Calculated properties

We ran LDA on r2SCAN+rVV10 geometries on a free-standing (100) slab of tetragonal (P42/nmc) ZrO2 with 8 cation layers (indexed on a 3.6 × 3.6 × 5.2 Å cell, with 1 × (O replaced by 2 F) on each face per 37 Å² cell) (remark: not checked against measurements; it may have no barrier to the lower form; only metastable) and found that its surface energy per unit area (mean of both faces, relative to the crystal and free HF and H2O at 0 K) is 0.4 J/m², its formation energy relative to bulk monoclinic P21/c and gas-phase HF and H2O at 0 K is 183.4 meV per cation and its abs. face-to-face vacuum-level offset is 0.00 eV.
When a free-standing (011) film of 12 cation layers cut from polar orthorhombic (Pca21) Hf0.5Zr0.5O2 (polar axis c, Hf and Zr in alternate planes, with 3 H2O taken up on each face and 1 × (H⁺ taken off on the positive face and H⁺ added on the negative face) per 37 Å² cell) is calculated with one-shot HSE06 on r2SCAN+rVV10 orbitals and geometries (remark: not checked against measurements), the surface energy per unit area (mean of both faces, relative to the crystal and free H2O at 0 K) is -0.1 J/m², the relative energy ΔE taking the bulk m-phase (P21/c) and isolated H2O at 0 K as zero is 53.2 meV per cation and the energy of the uncleaved crystal above the bulk monoclinic phase (space group P21/c) is 66.1 meV per cation.
When an isolated slab with 6 metal-atom layers built from bulk ferroelectric Pca21 HfO2 in the (100) orientation (polar axis c, at -3% biaxial strain, bare) is calculated with HSE06 on r2SCAN+rVV10 geometries (remark: not checked against measurements), the surface energy per unit area (mean of both faces, relative to the equally strained crystal) is 1.6 J/m², the energy above the unstrained bulk P21/c phase is 549.3 meV per cation, the bulk energy change from the unstrained monoclinic (P21/c) phase to the parent crystal at the slab's strain is 165.0 meV per cation and the abs. face-to-face vacuum-level offset is 0.00 eV.
We ran rev-vdW-DF2 on the (20-21) surface of Pd2Si (space group P-62m) (outer planes as cut: Pd/Pd/Si/Pd at depths of 0.0/0.6/0.7/1.0 Å) (remark: not checked against measurements) and found that its surface energy per unit area (at mid-range chemical potentials) is 1.7 J/m², its surface energy per unit area (Si-poor limit) is 1.6 J/m² and its surface energy per unit area (Si-rich limit) is 1.7 J/m².
When a (1 1 0) slab of iridium monosilicide (space group Pnma) (outer planes as cut: Si/Ir2/Si/Si at depths of 0.0/0.5/1.0/1.4 Å, axes: 5.6 × 3.3 × 6.3 Å) is calculated with optB88-vdW//rev-vdW-DF2 (remark: not checked against measurements), the surface energy per unit area is 2.1 J/m².
When a free-standing (110) film of 7 cation layers cut from rock salt (Fm-3m) AlN (bare) is calculated with r2SCAN on r2SCAN+rVV10 geometries (remark: not checked against measurements), the surface energy per unit area (mean of both faces) is 3.6 J/m², the total energy with respect to the bulk wurtzite structure (space group P63mc) is 1061.1 meV per cation, the energy of the crystal that it was cut from relative to the bulk wurtzite (P63mc) phase is 331.0 meV per cation and the abs. face-to-face vacuum-level offset is 0.02 eV.
When an unsupported 12-cation-layer slab model of the rutile (P42/mnm) TiO2 (001) surface (bare) is calculated with r2SCAN+rVV10 (remark: not checked against measurements), the surface energy per unit area (mean of both faces) is 1.7 J/m² and the abs. face-to-face vacuum-level offset is 0.01 eV.
When the 5-cation-layer α-Al2O3(11-20) slab (corundum, R-3c) in vacuum (indexed on a 4.8 × 4.8 × 13.0 Å cell, bare) is calculated with LDA on r2SCAN+rVV10 geometries (remark: not checked against measurements), the surface energy per unit area (mean of both faces) is 2.4 J/m², the energy relative to the bulk α (corundum, R-3c) phase is 533.4 meV per cation and the abs. face-to-face vacuum-level offset is 0.00 eV.
When a (1 1 0) slab of hafnium monosilicide (space group Pnma) (outer planes as cut: Si/Si/Hf/Hf at depths of 0.0/0.3/0.7/1.2 Å, axes: 6.9 × 3.8 × 5.2 Å) is calculated with rev-vdW-DF2 (remark: not checked against measurements), the surface energy per unit area (at mid-range chemical potentials) is 2.0 J/m², the surface energy per unit area (Si-poor limit) is 2.2 J/m² and the surface energy per unit area (Si-rich limit) is 1.9 J/m².
When the (210) surface of Al3Sc (space group Pm-3m) (outer planes as cut: AlSc/Al2/AlSc/Al2 at depths of 0.0/0.9/1.8/2.7 Å) is calculated with rev-vdW-DF2 (remark: not checked against measurements), the surface energy per unit area (at mid-range chemical potentials) is 1.8 J/m², the surface energy per unit area (Al-poor limit) is 1.7 J/m² and the surface energy per unit area (Al-rich limit) is 1.9 J/m².
When a (3 3 5) slab of cobalt disilicide (fluorite structure, unreconstructed, terrace ending in a whole Si-Co-Si layer, vicinal to (111), third lowest-energy edge termination in PBEsol at midway chemical potentials, whose least coordinated atom is Co with 4 neighbours, with 1 fewer Si atom per period than the crystal and its terraces would have) is calculated with r2SCAN+rVV10 on rescaled PBEsol geometries (remark: not checked against measurements), the surface energy per unit area (chemical potentials midway between the pure elements' limits) is 2.4 J/m².
We ran rev-vdW-DF2 on a (1 0 3) slab of diplatinum silicide (space group I4/mmm) (outer planes as cut: Pt/Si/Pt/Pt at depths of 0.0/0.4/0.9/1.8 Å, axes: 4.0 × 4.0 × 6.0 Å) (remark: not checked against measurements) and found that its surface energy per unit area is 1.9 J/m².